Calculated properties

DFT-r2SCAN run on C at the Σ5 (310)/[001] symmetric tilt GB in body-centred cubic W, one impurity atom per 0.79 nm² (remark: this method missed its lab check) finished: segregation energy from interstitial solution in bulk tungsten to the energetically most favourable site (negative if bound) = -2.88 eV